{"formula": "SnTi2S6", "sg": "C2/m", "xc": "rVV10", "volume [Å³ per atom]": 22}